crystal	symmetry	system	method	remark	result
quartz (silicon dioxide)	P3_221	C-on-O substitution (C_{O}), spin magnetic moments of 1 and 2 μB in charge states +1 and 0, respectively, metastable in charge state 0	DD-r²SCAN	one charge is never the lowest (negative U); one vibration describes it poorly; other motions may carry the capture; the carrier changes its orbital on the way; such barriers missed their lab check, and real ones can be far lower	hole capture barrier from Marcus theory (initial charge state 0) 1.05 eV
bare Mo(110) surface against a hydroxylated ZrO2(-111) surface of the monoclinic phase, with 4.5 bridging OH per nm²	-	initial uptake of MoO2Cl2 after the inhibitor butanal (100 Pa; a layer with a one-molecule gap in each cell wherever it stays), at 10 Pa precursor	transition-state theory on rev-vdW-DF2//r²SCAN+rVV10 (no better than guessing on published processes)	this method missed its lab check on sticking probabilities; first steps on ideal surfaces, not a film's selectivity; the limits are for a further step that takes 1 s or no time; this approach missed its lab check on selectivity; uptake on Mo(110) is rough; uptake on ZrO2 is rough	lower bound on the base-10 logarithm of the uptake rate on Mo(110) relative to ZrO2 at 550 °C -1.9; upper bound of log_10(r_Mo(110)/r_ZrO2), r = uptake rate, at 550 °C 0.0
InGaZnO4 in the amorphous state	-	In atom (bonded to 4 O; to 5 O without the defect; 2.76 Å from the defect) at an O vacancy holding one H (charge +1; as H on metal; the missing O was bonded to 3 In and 1 Zn; nearest metals Zn at 2.1 Å, In at 2.1 Å, In at 2.6 Å, In at 2.8 Å and Ga at 3.0 Å)	r2SCAN meta-GGA	such values missed their lab check, which had only other elements; a learned potential made the glass; the structure isn't a minimum in HSE06	C_Q(¹¹⁵In) -284 MHz; η (EFG) 0.47
tmeda adsorbed on Si-terminated CoSi2(111) precovered with 16.1 Si per nm²	-	1.12 nm² cell, tmeda: tetramethylethylenediamine	rev-vdW-DF2	this method missed its lab check on clean surfaces	adsorption energy E_ads (negative = bound) -1.14 eV; adsorption energy relative to that on the clean surface (positive = destabilized) 0.50 eV
ZrO2/SiO2/Si(001)	-	O atom (bonded to 1 Si at 1.61 Å and 2 Zr at 2.11 to 2.27 Å; 0.4 Å into the amorphous SiO2 from the SiO2/ZrO2 interface nearest the channel's lower face) in a stack	r²SCAN ΔSCF on HSE06 geometries	atoms' shifts narrowly missed their lab check; one small model of the interface	O 1s binding energy minus its mean inside the amorphous SiO2 on the top side of the channel -0.57 eV
hexafluoroacetylacetone (enol) adsorbed on bare Cu(111)	-	coverage 1.14 per nm², intact	rev-vdW-DF2	-	shortest adsorbate–surface C–Cu distance 2.09 angstrom
polar orthorhombic (Pca21) HfO2 with La on 6.25% of the cation sites and Ta on 6.25% of the cation sites	-	(001) film at +2% biaxial strain, one quasi-random Hf28La2Ta2O64 cell, single domain, axis 1 the long one and 3 along the polarization as counted from fluorite	DFT-LDA	not checked against measurements	C11 287 GPa; C22 374 GPa; C33 344 GPa; C23 119 GPa; C13 89 GPa; C12 100 GPa
amorphous Al2O3 surface bearing 7.2 OH groups per nm²	-	reaction C8H17S* → C8H16 + SH* at a full inhibitor layer of 1-octanethiol (bound by OctSH + OH* → C8H17S* + H2O; 4.5 per nm²), lateral cell area: 1.11 nm²	optB88-vdW//r²SCAN+rVV10	r2SCAN+rVV10 missed its lab check on layers' densities and losses; one patch of a glass that a learned potential made; the slab has a lower form	kinetic barrier 2.17 eV; E_rxn, adsorbed final state 0.86 eV; energy of reaction to the separated products 1.72 eV; energy required to desorb the gaseous product 0.86 eV
Si0.5Ge0.5(100)-(2×1) with the dangling bond of every dimer atom saturated by one H	-	C atom (in CH3; bonded to 3 H, and to Si of the surface; one of 2 alike) of reacted InMe3 (split into CH3In (on Ge) and 2 × CH3 (on Si)), coverage = 0.82/nm2	HSE06 ΔSCF on r²SCAN+rVV10 geometries	its lab check passed, but had no case like this; one random arrangement of the alloy; other products may be lower	C 1s core ionization energy (relative to the vacuum level of the surface with no adsorbate, calibrated using one experimental peak) 289.04 eV
the reaction AlH3(N(CH3)3)* → AlH3* + N(CH3)3* on Al-terminated Al3Ti(110)	-	-	harmonic transition-state theory on optB88-vdW//rev-vdW-DF2	the same calculation in rev-vdW-DF2 missed its lab check on barriers	log10(k1/s⁻¹), forward step, T = 200 °C 7.7; log10(k1/s⁻¹), forward step, T = 300 °C 8.7; log10(k1/s⁻¹), forward step, T = 400 °C 9.4; 300 °C reverse rate constant per site at unit coverages, log10(k/s⁻¹) 7.0; base-10 logarithm of the reactive sticking coefficient at 300 °C 0.0
Cl-terminated Si(100)-(2×1) (one Cl per dimer atom)	-	etch step (*Si)2(*SiCl)Si• + CH2F2(g) → (*Si)2(*SiCl)SiF + CH2F(g) (the dangling bond taking F from CH2F2), periodic slab with a lateral area of 1.18 nm²	transition-state theory on RPBE//r²SCAN+rVV10	r2SCAN+rVV10 missed its lab check on barriers; semilocal DFT tends to lower or remove radicals' barriers	log10 of the reaction rate per free site in s⁻¹ from the gas phase at 1 Torr and 25 °C -11.5; log10 of the reaction rate per free site in s⁻¹ from the gas phase at 1 Torr and 250 °C -5.1; log10 of the reaction rate per free site in s⁻¹ from the gas phase at 1 Torr and 600 °C -1.5
H interstitial in amorphous In-Ga-O (In:Ga = 3:1)	-	simulation cell of 180 atoms, sample ID 5	HSE06 hybrid DFT	a learned potential made the glass; not checked against measurements; the RPA puts such levels lower in energy	depth of the (+1/-1) level below the conduction band edge with each charge state at its most stable site and only the hydride counted at -1 -1.27 eV; trap depth below EC of the (+1/-1) level, with the energetically preferred site taken for each charge -0.84 eV
Ir(111) slab with a p(2×2) array of O adatoms in threefold fcc positions (¼ monolayer)	-	C atom (in CH3; bonded to 3 H, and to Ir of the surface) of reacted ZnMe2 (split into CH3Zn (on Ir) and CH3 (on Ir)), coverage = 0.98/nm2	PBEsol ΔSCF on r²SCAN+rVV10 geometries	its lab check passed, but had no case like this; other products may be lower	C 1s XPS peak position on a Fermi-referenced binding-energy scale calibrated with one measured line 282.60 eV
Ag on Ti's site in amorphous Ti47N33O20	-	mean over sites	RPBE on r²SCAN geometries	not checked against measurements; a learned potential made the glass	E_sub (vs. bulk Ag and bulk Ti) 4.40 eV
amorphous oxide with a metal composition of In:Ga:Zn = 3:1:1	-	O vacancy (charge +1; the missing O was bonded to 4 In; nearest metals In at 2.1 Å, In at 2.2 Å, In at 2.6 Å, In at 2.6 Å and In at 3.7 Å)	LAK on r²SCAN geometries	not checked against measurements; a learned potential made the glass; it may ionize in a larger cell; this form is never the stable one in HSE06	rms EPR linewidth ΔB_rms (whole pattern, In, Ga and H hyperfine structure) 250.3 mT; root-mean-square width of the entire electron spin resonance spectrum arising from indium, gallium and hydrogen hyperfine interactions (neglecting the nucleus that broadens it most) 84.0 mT; spin participation number divided by the number of atoms in the cell (N ≈ 170) 0.074
monoclinic hafnium dioxide	-	Ni-on-Hf substitution (Ni_{Hf}), charge 0, spin 1, about C1 symmetry, nucleus: O with 1 Ni at 2.18 Å and 2 Hf at 2.21 to 2.25 Å, 2.18 Å from the atom with the most spin	r²SCAN on HSE06 geometries	the ground state is unsure; in a test radical the isotropic part was over 25% off the all-electron value	¹⁷O isotropic hyperfine coupling constant -74.1 MHz; anisotropic part b of the ¹⁷O hyperfine interaction (A∥ = a_iso + 2b) -58.3 MHz
Cu2O(100) with 5.6 bridging OH per nm² (a model of copper's native oxide), carrying the product of O-H* + Ru(PhEt)(Et-chd) → O-Ru(PhEt)(Et-chd·H)*	-	reaction Ru(PhEt)(Et-chd·H)* + H2 → RuH(PhEt)(Et-chd·H)* + H* (with that H on an atom that held the fragment), lateral cell area: 1.43 nm²	optB88-vdW//r²SCAN+rVV10	not checked against measurements; a product has no bond to the surface, and might desorb; other bonds change too	reaction energy from the separated reactants to the adsorbed products -0.91 eV
scission of surface-bound O2 to 2 surface-bound O atoms on the Al/Ni termination of NiAl(110)	-	-	r²SCAN+rVV10//rev-vdW-DF2	the same calculation in rev-vdW-DF2 missed its lab check; it probably has a faster way to split; no saddle, as the path falls straight to the products; a reactant or product has no intact minimum	barrier along the proposed path, relative to the gas-phase reactant -1.71 eV
single In-for-Mo substitution 0.6 Å under the terminating Si plane of Mo3Si(110)	-	-	BEEF-vdW on rescaled rev-vdW-DF2 geometries	the same calculation in rev-vdW-DF2 missed its lab check on pure metals	ΔE for host + InH3(g) → host with In in place of one Mo + 3/2 H2(g) + Mo(s) -1.16 eV; solute segregation energy (zero at the corresponding site 4.1 Å deep, negative where this site is more stable) -2.10 eV
gas-phase reaction SbH3 + H2O → SbH2(OH) + H2	-	-	transition-state theory on PBE0-D3(BJ)	not checked against measurements; the barrier from the reactants' complex may be much higher	log10 of the pseudo-first-order rate constant in s⁻¹ at 100 Pa of co-reactant and 200 °C -14.6; log10 of the pseudo-first-order rate constant in s⁻¹ at 100 Pa of co-reactant and 300 °C -11.4; log10 of the pseudo-first-order rate constant in s⁻¹ at 100 Pa of co-reactant and 400 °C -9.2
amorphous oxide with a metal composition of In:Ga:Zn = 1:1:2	-	Zn atom (with a share of the trapped electrons; neighbours O at 1.95, 2.03 and 2.03 Å; nearest metal Zn at 2.40 Å; 1.72 Å from the defect) at an O vacancy (charge 0; the missing O was bonded to 1 In, 1 Ga and 2 Zn; nearest metals Zn at 1.6 Å, Zn at 1.7 Å, In at 2.1 Å, Ga at 2.9 Å and Ga at 3.7 Å)	r2SCAN meta-GGA	such values missed their lab check; a learned potential made the glass; includes a lasting rearrangement of the glass	electric quadrupole interaction constant C_Q(⁶⁷Zn) -8.9 MHz; η (EFG) 0.74
C solute at the Σ13 (31-40)/[0001] symmetrical tilt grain boundary of hcp Ru	-	one impurity atom per 0.83 nm²	DFT (PBEsol)	only its sign in r2SCAN was checked against measurements	ΔW_sep per solute atom (Rice-Wang), as-cleaved solute site, negative for embrittlement 0.12 eV
Re at the Σ3 (110) twist grain boundary in bcc Mo	-	substituting on the most compressed Mo site, one solute atom per 0.84 nm²	r2SCAN meta-GGA	this method missed its lab check	E_seg relative to a substitutional site in bulk Mo (negative if bound) -0.06 eV
bare monoclinic ZrO2(-111)	-	Hf atom (bonded to 4 Cl, and to 2 O of the surface) of intact adsorbed HfCl4, coverage 0.75 per nm²	HSE06 ΔSCF on r²SCAN+rVV10 geometries	not checked against measurements; partly dissociated, with a bond stretched by over 18%; less sure for a transition metal in a compound	Hf 4f7/2 chemical shift referenced to the hafnium atom bonded to 4 Cl in the free HfCl4 molecule -2.13 eV
amorphous indium-gallium oxide (1:5 In:Ga)	-	O atom (bonded to 3 Ga; 3.06 Å from the defect) at an O vacancy holding one H (charge -1; as H on metal; the missing O was bonded to 3 Ga; nearest metals Ga at 2.1 Å, Ga at 2.2 Å, Ga at 2.3 Å, Ga at 3.1 Å and Ga at 3.7 Å)	LAK on r²SCAN geometries	such values missed their lab check; a learned potential made the glass; metals trap two of the electrons, and in HSE06 such forms are almost never as stable as charge +1; includes a lasting rearrangement of the glass	oxygen-17 quadrupolar coupling C_Q 4.88 MHz
the reaction SiI2* → SiI* + I* on Si-terminated IrSi(011) (axes b < a < c)	-	-	harmonic transition-state theory on RPBE//rev-vdW-DF2	an adsorbate has partly split	300 °C reverse rate constant per site at unit coverages, log10(k/s⁻¹) 10.5
Zn2SiO4 in the amorphous state	-	reaction Zn-O + H2O → Zn-OH + H-O of one molecule with one Zn-O bond, at one 1.9 Å bond picked as typical, with the attacked Zn bonded to 4 O, and the leaving O to 1 Si and 2 Zn at angles of 113° and 119° to the bond, at the transition state	r²SCAN+rVV10	a learned potential made the glass; other bonds change too; the attacked bond doesn't fully break; a higher saddle may lie on the way	QTAIM charge of the attacked Zn center 1.35 e; leaving O Bader charge -1.39 e; net atomic charge of the molecule's O from Bader analysis -1.28 e; Bader charge of the transferred hydrogen 0.59 e
amorphous In-Ga-Zn oxide (In:Ga:Zn = 10:1:1)	-	O atom (bonded to 3 In and 1 Ga; 2.97 Å from the defect) at interstitial H (charge -1; as a hydroxyl; nearest metals In at 2.6 Å, In at 2.7 Å, In at 2.7 Å, In at 2.8 Å and In at 2.9 Å)	LAK on r²SCAN geometries	such values missed their lab check; a learned potential made the glass; it may ionize in a larger cell; metals trap two of the electrons, and in HSE06 such forms are almost never as stable as charge +1	oxygen-17 quadrupolar coupling C_Q -2.29 MHz
TaN	P-6m2	randomly placed H atoms on N sites, 5.9 per 100 lattice sites, or 12% of the N sites	LDA on PBEsol geometries	-	g(EF), electronic density of states per atom at the Fermi level 0.23 states/(eV atom)
the reaction CF2O* → CF2* + O* on W(110)	-	-	RPBE//rev-vdW-DF2	-	forward activation barrier from the adsorbed reactant 0.03 eV; saddle-point energy with respect to the gaseous reactant -0.36 eV
P42/nmc tetragonal Hf0.5Zr0.5O2, Lu on 12.5% of cation sites, compensating O vacancies on 3.12% of O sites	-	fully relaxed, single Hf14Zr14Lu4O62 SQS	r²SCAN+rVV10	not checked against measurements	smallest pseudocubic lattice constant 5.095 angstrom; second-longest pseudocubic lattice parameter 5.111 angstrom; longest edge of the pseudocubic cell 5.121 angstrom
reactant complex of the gas-phase reaction Zr(N(CH3)2)4 + cyclo[NHSiH2NHSiH2] → Zr(cyclo[NSiH2NHSiH2])(N(CH3)2)3 + HN(CH3)2	-	singlet; second reactant: a molecular model of a silazane ring of two Si; surface modeled: silicon nitride	ωB97M-V//ωB97X-D3(BJ)	not checked against measurements; a structure keeps a stray imaginary mode	enthalpy at 298 K with respect to the infinitely separated reactants -78.2 kJ/mol